First-principles data

| compound | space group | theory | bulk modulus B [GPa] |
|---|---|---|---|
| NbO(AsO$_{4}$) | Pna2$_{1}$, no. 33 | r²SCAN | 56 |